Simulation summary

formula & system & method & remark & result \\
\hline
NH$_{2}$/NH-terminated β-Si$_{3}$N$_{4}$(0001) (6.0 NH$_{2}$ nm⁻², 6.0 NH nm⁻²) & band of the antisymmetric N-H stretch of weakly hydrogen-bonded NH2 bonded to Si (2 modes per cell) at the reacting site before the step N-H* + SiMe2(NMe2)2 → N-SiMe(NMe2)2* + CH4, A$_{cell}$ = 1.5 nm² & DFT-PBEsol & - & mean length of the stretching bonds 1.023 Å \\
α-quartz SiO2(0001) with 9.7 geminal silanols per nm² & band of the O-H stretch of hydrogen-bonded OH bonded to Si (the higher in wavenumber of 2 such; 7 modes per cell), A$_{cell}$ = 1.4 nm² & r2SCAN+rVV10 & - & mean length of the stretching bonds 0.975 Å; Cartesian force constant between the bond's two atoms (along the bond) 44.0 eV/Å²; hydrogen-bond length from H to O 2.03 Å \\
(110)-oriented silicon with hydrogen surface termination outside the reaction site & band of the Si-H stretch of SiH bonded to three Si (one mode per cell) at the reacting site after the step Si2H6(g) → Si2H5* + H* (at two bonded surface atoms (bare Si and bare Si)), A$_{cell}$ = 1.3 nm² & r2SCAN+rVV10 & the product may have lower forms & mean length of the stretching bonds 1.496 Å; Cartesian force constant between the bond's two atoms (along the bond) 15.7 eV/Å² \\
AlN(10$\bar{1}$0) fully covered with Al–NH$_{2}$ and N–H groups (one adsorbate per top-layer Al or N) & band of the C-H stretch of CH3 bonded to N (the 3rd highest in wavenumber of 3 such; one mode per cell) at the reacting site after the step N-H* + Hf(NMe2)4 → N-Hf(NMe2)3* + HNMe2, A$_{cell}$ = 0.9 nm² & DFT-PBEsol & the product may have lower forms & mean length of the stretching bonds 1.115 Å \\
hydrogen-terminated Si$_{0.5}$Ge$_{0.5}$(100) (2×1 reconstruction, one hydrogen atom at each end of every dimer) & band of the Ge-H stretch of GeH bonded to Ge and two Si (one mode per cell) at the reacting site after the step Si-H* + HfCl4 → Si-HfCl3* + HCl, A$_{cell}$ = 1.2 nm² & r2SCAN+rVV10 & one random arrangement of the alloy; the product may have lower forms & mean length of the stretching bonds 1.537 Å; Cartesian force constant between the bond's two atoms (along the bond) 15.3 eV/Å² \\
hydroxylated m-HfO$_{2}$(001) with 7.6 bridging OH/nm² & band of the O-H stretch of hydrogen-bonded OH bonded to two Hf (2 modes per cell) at the reacting site before the step O-H* + SiMe3(NMe2) → O-SiMe3* + HNMe2, A$_{cell}$ = 1.1 nm² & DFT-PBEsol & - & mean length of the stretching bonds 1.002 Å \\
Ge(100)-(2×1), with one OH and one H on each dimer, and every OH on the same side of the row & band of the O-H stretch of OH bonded to Ge (2 modes per cell) at the reacting site after the step O-H* + MoO2Cl2 → O-MoO2Cl* + HCl, 1.3 nm² cell & r2SCAN+rVV10 & the product may have lower forms & mean length of the stretching bonds 0.964 Å; Cartesian force constant between the bond's two atoms (along the bond) 49.0 eV/Å² \\
uncovered (0001) face of ruthenium & band of the symmetric C-H stretch of CH2 bonded to C and S (one mode per cell) at the reacting site after the step EtSH → SEt* + H* (EtSH dissociates at a bond to H), A$_{cell}$ = 1.0 nm² & rev-vdW-DF2 & the product may have lower forms & mean length of the stretching bonds 1.102 Å \\
hydroxylated β-Ga$_{2}$O$_{3}$(010) (5.8 terminal OH/nm², 5.8 bridging OH/nm²) & band of the Ga-O stretch of OH bonded to Ga (mixed with the antisymmetric Ga-O stretch of OH bonded to two Ga; the 2nd highest in wavenumber of 3 such; 2 modes per cell), A$_{cell}$ = 1.4 nm² & DFT-PBEsol & - & mean length of the stretching bonds 1.889 Å \\
α-Al$_{2}$O$_{3}$(0001) (hydroxylated, bridging OH: 15.3 nm⁻²) & band of the O-H stretch of hydrogen-bonded OH bonded to two Al and Mo (the lower in wavenumber of 2 such; one mode per cell) at the reacting site after the step O-H* + MoOCl4 → O-MoOCl3* + HCl, A$_{cell}$ = 1.4 nm² & DFT-PBEsol & the product may have lower forms & mean length of the stretching bonds 1.000 Å \\